Formula	Symmetry	Case	Theory	Remark	Reciprocal of the direction-averaged inverse hole effective mass [m0]	E(ε) − E(0) [meV atom⁻¹]	Mean in-plane normal stress in the tension-positive convention [GPa]
Hg2PdK2Cl8	#12	(100) biaxial strain, ε = +3%	LDA	doubtful: it relaxed to a cell whose proportions differ from the given one's by over 8%	1.541	6.804	1.521